Computed values

At the revPBE level, Ga₂AlAs₃ [Imm2] (biaxially strained by -2% in the (001) plane) shows an effective mass of electrons of 0.07 m₀.